crystal  space group  method  adsorption energy of intact CO (RPBE) [eV]
TbNi4In(100)  #216  RPBE  -1.64